formula	system	functional	remark	result
AlCl adsorbed on the α-cristobalite SiO2 (101) surface (4.9 single silanols nm⁻²)	coverage 0.61 per nm², intact	r2SCAN+rVV10	at best metastable, as a reacted form is lower in r2SCAN+rVV10	deformation energy of the surface 0.25 eV; deformation energy of the adsorbate 0.04 eV; interaction energy of the deformed adsorbate and surface -1.03 eV; nonlocal dispersion term of the adsorption energy -0.15 eV; zero-point energy change on adsorption 0.03 eV; highest harmonic wavenumber of the adsorbate 412 cm-1
TiF4 adsorbed on bare NiSi(010), in the setting Pnma, whose b is the shortest axis	coverage 0.89 per nm², intact	r2SCAN+rVV10	partly dissociated, with a bond stretched by over 18%; the thin slab distorts; the surface is metastable, as it has a lower form	deformation energy of the surface 0.18 eV; deformation energy of the adsorbate 4.21 eV; interaction energy of the deformed adsorbate and surface -6.19 eV; nonlocal dispersion term of the adsorption energy -0.36 eV; zero-point energy change on adsorption 0.01 eV; highest harmonic wavenumber of the adsorbate 746 cm-1
SiMe3(NEt2) adsorbed on hydroxylated anatase TiO2(001), with 4.7 terminal OH per nm²	coverage 0.78 per nm², intact	r2SCAN+rVV10	the real surface's reconstruction is left out; at best metastable, as a reacted form is lower in r2SCAN+rVV10	deformation energy of the surface 0.20 eV; deformation energy of the adsorbate 0.19 eV; interaction energy of the deformed adsorbate and surface -1.16 eV; nonlocal dispersion term of the adsorption energy -0.63 eV
WF6 adsorbed on diamond(100)-(2×1), with one H on each dimer atom	coverage 0.99 per nm², intact	r2SCAN+rVV10	the gap nearly closes, so it's sensitive to the cell and method	deformation energy of the surface 0.00 eV; deformation energy of the adsorbate 0.01 eV; interaction energy of the deformed adsorbate and surface -0.32 eV; nonlocal dispersion term of the adsorption energy -0.22 eV
TiCl4 adsorbed on GaN(0001), with NH2 on three in four of the top Ga atoms and NH3 on the rest	coverage 0.95 per nm², intact	r2SCAN+rVV10	the slab has an unscreened polarization field	deformation energy of the surface 0.00 eV; deformation energy of the adsorbate 0.01 eV; interaction energy of the deformed adsorbate and surface -0.47 eV; nonlocal dispersion term of the adsorption energy -0.31 eV; zero-point energy change on adsorption 0.01 eV; highest harmonic wavenumber of the adsorbate 497 cm-1
O2 adsorbed on hydroxylated hexagonal La2O3(0001), with 10.0 OH per nm²	coverage 0.83 per nm², intact	r2SCAN+rVV10	one of several forms of this termination; the surface is metastable, as it has a lower form	deformation energy of the surface 0.00 eV; deformation energy of the adsorbate 0.00 eV; interaction energy of the deformed adsorbate and surface -0.23 eV; nonlocal dispersion term of the adsorption energy -0.13 eV; zero-point energy change on adsorption 0.02 eV; highest harmonic wavenumber of the adsorbate 1564 cm-1
CH4 on OH-terminated 4H-SiC(0001), all top-layer Si dangling bonds capped by OH	coverage 1.02 per nm², intact	r2SCAN+rVV10	an idealized termination	deformation energy of the surface 0.00 eV; deformation energy of the adsorbate 0.00 eV; interaction energy of the deformed adsorbate and surface -0.13 eV; nonlocal dispersion term of the adsorption energy -0.09 eV; zero-point energy change on adsorption 0.02 eV; highest harmonic wavenumber of the adsorbate 3148 cm-1
SF4 on hydroxylated α-Al2O3(0001) with 15.3 bridging OH per nm²	coverage 0.73 per nm², intact	r2SCAN+rVV10	-	deformation energy of the surface 0.13 eV; deformation energy of the adsorbate 0.13 eV; interaction energy of the deformed adsorbate and surface -1.06 eV; nonlocal dispersion term of the adsorption energy -0.26 eV; zero-point energy change on adsorption 0.02 eV; highest harmonic wavenumber of the adsorbate 821 cm-1
bis(bis(trimethylsilyl)amido)germanium adsorbed on bare Cu(111)	coverage 0.67 per nm², intact	r2SCAN+rVV10	-	deformation energy of the surface 0.06 eV; deformation energy of the adsorbate 0.96 eV; interaction energy of the deformed adsorbate and surface -3.14 eV; nonlocal dispersion term of the adsorption energy -1.42 eV
SiMe3(OMe) adsorbed on Si(100)-(2×1), with one Cl on each dimer atom	coverage 0.85 per nm², intact	r2SCAN+rVV10	-	deformation energy of the surface 0.00 eV; deformation energy of the adsorbate 0.00 eV; interaction energy of the deformed adsorbate and surface -0.36 eV; nonlocal dispersion term of the adsorption energy -0.25 eV
SiH3(NiPr2) on H-precovered Ru(0001) at one monolayer, H in fcc hollows	coverage 0.99 per nm², intact	r2SCAN+rVV10	-	deformation energy of the surface 0.00 eV; deformation energy of the adsorbate 0.04 eV; interaction energy of the deformed adsorbate and surface -0.68 eV; nonlocal dispersion term of the adsorption energy -0.55 eV
BF3 on defective single-layer MoS2 (unsupported), with 1 in 16 S sites of the top S layer vacant	coverage 0.72 per nm², intact	r2SCAN+rVV10	-	deformation energy of the surface 0.00 eV; deformation energy of the adsorbate 0.00 eV; interaction energy of the deformed adsorbate and surface -0.26 eV; nonlocal dispersion term of the adsorption energy -0.16 eV; zero-point energy change on adsorption 0.01 eV; highest harmonic wavenumber of the adsorbate 1448 cm-1
1,2,4-triazole adsorbed on amorphous Si2N2O with 1.7 NH2, 3.4 OH and 3.4 NH per nm²	coverage 0.85 per nm², intact	r2SCAN+rVV10	one small patch, and a learned potential made the glass; the surface is metastable, as it has a lower form	deformation energy of the surface 0.27 eV; deformation energy of the adsorbate 0.04 eV; interaction energy of the deformed adsorbate and surface -1.17 eV; nonlocal dispersion term of the adsorption energy -0.19 eV
H2S adsorbed on fluorinated wurtzite ZnO(0001), with 5.6 bridging F per nm²	coverage 0.92 per nm², intact	r2SCAN+rVV10	the slab has an unscreened polarization field; at best metastable, as a reacted form is lower in r2SCAN+rVV10	deformation energy of the surface 0.40 eV; deformation energy of the adsorbate 0.01 eV; interaction energy of the deformed adsorbate and surface -1.23 eV; nonlocal dispersion term of the adsorption energy -0.18 eV; zero-point energy change on adsorption 0.09 eV; highest harmonic wavenumber of the adsorbate 2628 cm-1
SiHMe3 adsorbed on TiN(111), with a full layer of O in the places of the next N	coverage 1.08 per nm², intact	r2SCAN+rVV10	an idealized termination	deformation energy of the surface 0.00 eV; deformation energy of the adsorbate 0.00 eV; interaction energy of the deformed adsorbate and surface -0.35 eV; nonlocal dispersion term of the adsorption energy -0.30 eV
atomic Cl adsorbate on dimer-reconstructed Ge(100)-(2×1) carrying one H per dimer atom	coverage 0.78 per nm²	r2SCAN+rVV10	a self-trapped state could be lower; the gap nearly closes, so it's sensitive to the cell and method	deformation energy of the surface 0.38 eV; interaction energy of the deformed adsorbate and surface -2.14 eV; nonlocal dispersion term of the adsorption energy -0.14 eV; zero-point energy change on adsorption 0.02 eV; highest harmonic wavenumber of the adsorbate 196 cm-1
Ti(NMe2)4 adsorbed on bare cubic TaN(100), distorted	coverage 0.65 per nm², intact	r2SCAN+rVV10	partly dissociated, with a bond stretched by over 18%; the thin slab distorts; the surface is metastable, as it has a lower form	deformation energy of the surface 0.82 eV; deformation energy of the adsorbate 3.53 eV; interaction energy of the deformed adsorbate and surface -8.43 eV; nonlocal dispersion term of the adsorption energy -1.26 eV
MeSO3H adsorbed on Si0.5Ge0.5(100)-(2×1), with one H on each dimer atom	coverage 0.82 per nm², intact	r2SCAN+rVV10	one random arrangement of the alloy	deformation energy of the surface 0.02 eV; deformation energy of the adsorbate 0.02 eV; interaction energy of the deformed adsorbate and surface -0.49 eV; nonlocal dispersion term of the adsorption energy -0.24 eV
TaF5(ads) on clean W(110)	coverage 0.88 per nm², intact	r2SCAN+rVV10	at best metastable, as a reacted form is lower in r2SCAN+rVV10	deformation energy of the surface 0.32 eV; deformation energy of the adsorbate 2.13 eV; interaction energy of the deformed adsorbate and surface -4.68 eV; nonlocal dispersion term of the adsorption energy -0.55 eV; zero-point energy change on adsorption 0.00 eV; highest harmonic wavenumber of the adsorbate 626 cm-1
clean NiAl(110) with adsorbed SiH2Cl2	coverage 1.08 per nm², intact	r2SCAN+rVV10	partly dissociated, with a bond stretched by over 18%	deformation energy of the surface 0.51 eV; deformation energy of the adsorbate 2.18 eV; interaction energy of the deformed adsorbate and surface -4.00 eV; nonlocal dispersion term of the adsorption energy -0.36 eV; zero-point energy change on adsorption -0.06 eV; highest harmonic wavenumber of the adsorbate 1766 cm-1
RuO4 adsorbed on bare C54-TiSi2(001)	coverage 0.64 per nm², intact	r2SCAN+rVV10	partly dissociated, with a bond stretched by over 18%; the thin slab distorts; the surface is metastable, as it has a lower form; at best metastable, as a reacted form is lower in r2SCAN+rVV10; a bond of the surface opens	deformation energy of the surface 1.83 eV; deformation energy of the adsorbate 10.76 eV; interaction energy of the deformed adsorbate and surface -23.09 eV; nonlocal dispersion term of the adsorption energy -0.44 eV; zero-point energy change on adsorption 0.01 eV; highest harmonic wavenumber of the adsorbate 802 cm-1
CpH adsorbed on Ir(111), with a quarter layer of O in fcc hollows (2×2)	coverage 0.98 per nm², intact	r2SCAN+rVV10	a bond of the surface opens	deformation energy of the surface 1.66 eV; deformation energy of the adsorbate 2.64 eV; interaction energy of the deformed adsorbate and surface -6.26 eV; nonlocal dispersion term of the adsorption energy -0.64 eV
HNMe2 adsorbed on fluorinated monoclinic ZrO2(-111), with 18.0 F per nm²	coverage 0.75 per nm², intact	r2SCAN+rVV10	the surface is metastable, as it has a lower form; a bond of the surface opens	deformation energy of the surface 0.66 eV; deformation energy of the adsorbate 0.07 eV; interaction energy of the deformed adsorbate and surface -2.12 eV; nonlocal dispersion term of the adsorption energy -0.35 eV
TiCl4 adsorbed on bare monoclinic HfO2(-111)	coverage 0.76 per nm², intact	r2SCAN+rVV10	-	deformation energy of the surface 1.97 eV; deformation energy of the adsorbate 2.50 eV; interaction energy of the deformed adsorbate and surface -7.57 eV; nonlocal dispersion term of the adsorption energy -0.62 eV; zero-point energy change on adsorption 0.03 eV; highest harmonic wavenumber of the adsorbate 807 cm-1